Calculated properties

* amorphous InGaZnO4 (cooled at 3 K/ps), O atom (bonded to 2 In and 1 Ga at 1.82 to 2.16 Å) (the lower in coupling of 2 such), defect-free, quenched sample 2: r2SCAN (remark: such values missed their lab check; a learned potential made the glass) electric quadrupole coupling constant C_Q of the O-17 nucleus 4.29 MHz, asymmetry parameter η of the electric field gradient tensor 0.18